Simulation summary

PBEsol on r²SCAN geometries run on Si [Fd-3m], Si primary knock-on atom (PKA), 144-atom simulation box at 0 K, one trajectory at recoil energy 22.6 eV, 4 bonded Si neighbours, knock-on along [-1 0.19 0] at 47° to the direction towards one of them, Si atom 4.3 Å forward along the recoil axis and 1.5 Å off it (remark: not checked against measurements) finished: potential energy over the perfect crystal's (at the trajectory's highest frame) = 16.95 eV